Calculated properties

Crystal, Symmetry, Case, Method, Remark, Result
H⁻ + NH2CH⁺ ion-pair channel of gas-phase CH2NH2 under electron impact, -, parent molecule: aminomethyl radical, ωB97M-V//ωB97X-D3(BJ), not checked against measurements, thermodynamic threshold (T = 0 K) 10.54 eV
Cu(111) (clean surface), -, "MoCl5 adsorbed on a full inhibitor layer of butanethiol (bound by BuSH → C4H9S* + ½ H2; 6.1 per nm²), less one molecule per cell,, slab cell with a surface area of 1.48 nm²", transition-state theory on optB88-vdW//r2SCAN+rVV10, "not checked against measurements; each molecule is taken to wait as the bound ion; it binds more strongly between the inhibitors; the adsorbed precursor is ionized, so this holds only at about one per cell; with estimated vibrations", activation energy for molecular desorption from the Arrhenius equation at 400 °C 1.51 eV; common logarithm of k_des in s⁻¹ for the molecularly adsorbed species leaving intact at 250 °C 2.3; common logarithm of k_des in s⁻¹ for the molecularly adsorbed species leaving intact at 400 °C 5.6; common logarithm of k_des in s⁻¹ for the molecularly adsorbed species leaving intact at 550 °C 7.6
RhSi (rhodium silicide), P213, Rh–Si vacancy pair, RPBE, the same calculation in r2SCAN missed its lab check on diffusion in compounds, effective E_f of the defect in stoichiometric material at 300 °C 1.87 eV
N adatom overlayer on Co(0001), -, lateral cell area: 0.85 nm², optB88-vdW//rev-vdW-DF2, not checked against measurements, "adlayer formation energy per adsorbate at 1.2/nm², with gas-phase N2 as the reference state -0.54 eV; adlayer formation energy per adsorbate at 4.7/nm², with gas-phase N2 as the reference state -0.51 eV; adlayer formation energy per adsorbate at 7.1/nm², with gas-phase N2 as the reference state -0.35 eV; adlayer formation energy per adsorbate at 9.4/nm², with gas-phase N2 as the reference state -0.23 eV; adlayer formation energy per adsorbate at 10.6/nm², with gas-phase N2 as the reference state -0.09 eV; adlayer formation energy per adsorbate at 11.8/nm², with gas-phase N2 as the reference state 0.01 eV"
the gas-phase dissociative ionization e⁻ + C2HF5 → CF3CHF + F⁺ + 2 e⁻, -, parent molecule: pentafluoroethane, r2SCAN-D4//ωB97X-D3(BJ), -, thermodynamic threshold (T = 0 K) 22.39 eV
interstitial Na in amorphous LaAlO3, -, EF at midgap, PBEsol on r2SCAN geometries, not checked against measurements; a learned potential made the glass, thermodynamically stable charge state 1 e
"In-Ga-Zn oxide (amorphous, 3:1:2 metal atomic ratio)", -, "O atom (neighbours Ga at 1.85 Å (which has 4 O), Zn at 1.94 Å (4 O), In at 2.06 Å (5 O)), pristine structure from quench run 3, 1 eV line broadening, absolute energy scale set by the measured peak of ZnO", LAK with a full core hole on r2SCAN geometries, not checked against measurements; a learned potential made the glass, "σ_peak (O K-edge absorption, 1st of 3 peaks) 0.96 Mb; maximum cross-section σ_max of O K-edge absorption peak 2 of 3 1.03 Mb; σ_peak (O K-edge XAS, peak 3 of 3) 0.40 Mb"
the gas-phase dissociation CF3CF=CHF⁺ → CHF=CF⁺ + CF3, -, "parent molecule: (Z)-1,2,3,3,3-pentafluoropropene", ωB97M-V//ωB97X-D3(BJ), not checked against measurements; a ground state's spin is unsure, dissociation energy (T = 0 K) 3.98 eV
"HfO2, tetragonal, S.G. P42/nmc, 6.25% of cation sites occupied by Si", -, "in-plane cell vectors of the polar phase's (111) plane scaled by 0% biaxial strain, own orientation of lowest energy, one special quasi-random Hf30Si2O64 cell", r2SCAN, "not checked against measurements; the tetragonal cell is distorted, and is tetragonal only on average", average high-frequency dielectric constant ε∞ 4.60
HfZrO4, Pc, "N on O's site, polar orthorhombic phase, Hf and Zr in alternate (001) planes, charge +2, spin 1/2, on the O site with 2 Hf and 1 Zr at a mean 2.11 Å, about C1 symmetry, nucleus: N with 1 O at 1.38 Å, 1 Hf at 2.10 Å and 1 Zr at 2.22 Å, part of the defect and with the most spin", PBEsol on HSE06 geometries, -, isotropic hyperfine parameter A_iso of ¹⁴N 18.4 MHz; axial part b of the ¹⁴N hyperfine interaction (A∥ = a_iso + 2b) 34.7 MHz; ¹⁴N quadrupole coupling constant e²qQ/h -6.52 MHz; atomic spin population (Voronoi partitioning) 0.682 electrons
"In-Ga-Zn oxide (amorphous, 1:3:2 metal atomic ratio)", -, "Zn atom (bonded to 4 O; to 5 O without the defect; 2.04 Å from the defect) at an O vacancy (charge 0; the missing O was bonded to 1 Ga and 3 Zn; nearest metals Zn at 1.4 Å, Ga at 1.6 Å, Zn at 2.0 Å, Zn at 2.0 Å and Ga at 3.1 Å)", r2SCAN, not checked against measurements; a learned potential made the glass; with the core hole its sign may differ, "Zn 1s binding energy shift in the initial-state approximation, relative to the Zn mean in the pristine film 0.26 eV; Zn 1s binding energy shift in the initial-state approximation, relative to the same atom without the defect 0.78 eV"
PtSi(011) slab containing one Si_Pt antisite defect 4.0 Å from its Si-terminated surface, -, b < a < c setting, BEEF-vdW on rescaled rev-vdW-DF2 geometries, the same calculation in rev-vdW-DF2 missed its lab check on pure metals, "ΔE_sub (Si from Si(s), Pt to Pt(s)) 2.70 eV"
"CF3COOH adsorbed on H-terminated Si(111), with one H on each top Si atom", -, "not dissociated, surface concentration 0.87E14 cm-2", r2SCAN+rVV10, "at best metastable, as a reacted form is lower in r2SCAN+rVV10", deformation energy of the surface 0.01 eV; molecular deformation energy on adsorption 0.01 eV; interaction energy of the strained adsorbate and surface in the distortion/interaction analysis -0.28 eV; non-local van der Waals contribution to the adsorption energy -0.18 eV
"In-Ga-Zn oxide (amorphous, 4:2:3 metal atomic ratio)", -, "O atom (bonded to 2 In and 2 Zn; 3.59 Å from the defect) at an O vacancy holding one H (charge -1; as H on metal; the missing O was bonded to 2 In and 2 Ga; nearest metals In at 1.5 Å, Zn at 1.7 Å, In at 2.3 Å, Ga at 2.8 Å and Ga at 3.7 Å)", r2SCAN, "such values missed their lab check; a learned potential made the glass; metals trap two of the electrons, and in HSE06 such forms are almost never as stable as charge +1", ¹⁷O quadrupolar coupling constant C_Q -2.23 MHz; EFG asymmetry parameter η 0.25
Al5W, P6322, -, PBEsol + Boltzmann transport, the same calculation in r2SCAN missed its lab check, "ρa(373 K), phonon-limited 13.1 μΩ cm; ρc(373 K), phonon-limited 19.8 μΩ cm; ρph,avg at 373 K (average over directions) 14.8 μΩ cm"
zinc-blende aluminum phosphide, F-43m, "substitutional zirconium on the aluminum site, N_defect = 1e20 cm^-3, charge state +1, free-carrier scattering omitted", HSE06 (partly with r2SCAN force constants) + T-matrix and Boltzmann transport, "the same calculation in r2SCAN missed its lab check on dopants that give free carriers; the defect's scattering is probably a little low; from a small supercell, whose images affect the defect strongly", lattice thermal conductivity κL at 200 K 59.5 W/m-K; lattice thermal conductivity κL at 400 K 34.7 W/m-K; lattice thermal conductivity κL at 600 K 25.0 W/m-K
4H-SiC, P63mc, "V on C's site, 4H polytype, quasi-cubic (k) C site, charge +3, V relaxed off the site, like an interstitial beside a vacancy", HSE06, "from a small supercell, whose images affect the defect strongly", V–Si distance (4th nearest Si among the neighbors of V and of its original site) 3.43 angstrom; V–Si stretching force constant for the 4th nearest Si among the neighbors of V and of its initial site -1.1 eV/Å²
"tetragonal (P42/nmc) HfO2 with La on 3.12% of the cation sites, Al on 3.12% of the cation sites and compensating vacancies on 1.56% of the O sites", -, "stress-free, one quasi-random Hf30LaAlO63 cell", r2SCAN, "the same calculation in r2SCAN+rVV10 missed its lab check; the tetragonal cell is distorted, and is tetragonal only on average", "average clamped static dielectric constant 28.4; lowest principal low-frequency permittivity at constant strain, electronic plus ionic 24.7; intermediate principal low-frequency dielectric constant at constant strain, ionic plus electronic 26.3; maximum principal value of the clamped static dielectric tensor (constant strain) 34.1"
isolated neutral Hf–Au diatomic system, -, best candidate found for the electronic ground state, scalar-relativistic r2SCAN, -, E(HOMO) at a distance of 1 Å -4.38 eV; E(HOMO) at a distance of 1.1 Å -4.54 eV; E(HOMO) at a distance of 1.2 Å -4.71 eV; E(HOMO) at a distance of 1.3 Å -4.74 eV; E(HOMO) at a distance of 1.4 Å -3.89 eV; E(HOMO) at a distance of 1.5 Å -3.62 eV
bare W(110), -, "reaction HexSH → C6H13S* + H* (by C-H scission; HexSH = hexanethiol), 1.13 nm² cell, gas at 10 Pa", transition-state theory on rev-vdW-DF2//r2SCAN+rVV10, this method missed its lab check on sticking probabilities; with estimated vibrations, "log10 of the surface reaction rate constant relative to the adsorbed state, k in s⁻¹, T = 250 °C 7.0"
the gas-phase dissociative electron attachment e⁻ + GaH2Me → GaHMe⁻ + H, -, -, B2GP-PLYP-D3(BJ)//ωB97X-D3(BJ), not checked against measurements, thermodynamic threshold (T = 0 K) 2.40 eV
amorphous In-Ga-Zn oxide (In:Ga:Zn = 1:2:1), -, "Zn atom (neighbours O at 1.94, 1.97, 2.00, 2.17 and 2.35 Å; nearest metal Zn at 2.89 Å; 2.35 Å from the defect) at interstitial H (charge 0; as unbonded H; nearest metals Zn at 2.3 Å, Ga at 2.5 Å, Zn at 2.7 Å, Ga at 2.7 Å and In at 2.7 Å)", LAK on r2SCAN geometries, a learned potential made the glass; the isotropic part lacks core polarization; this form is never the stable one in HSE06, Fermi contact term a_iso for ⁶⁷Zn -18.5 MHz; smallest-magnitude principal value of the ⁶⁷Zn hyperfine tensor -17.8 MHz; zinc-67 principal hyperfine parameter A of intermediate magnitude -18.3 MHz; ⁶⁷Zn hyperfine principal value (largest in magnitude) -19.3 MHz
bare TiN(100) slab, -, "MoF6 adsorbed on a full inhibitor layer of 3-hexyne (bound by hexyne → C6H9* + ½ H2; 2.8 per nm²), less one molecule per cell,, lateral cell area 1.78 nm², under 10 Pa of gas", transition-state theory on optB88-vdW//r2SCAN+rVV10, not checked against measurements; its electronic state is in doubt; with estimated vibrations, "log10 θeq of the intact molecule at 400 °C, neglecting reactions 0.0"
the gas-phase dissociation Rh(OAc)2 → Rh(OAc) + OAc, -, -, r2SCAN-D4//ωB97X-D3(BJ), not checked against measurements, 0 K bond dissociation energy 4.01 eV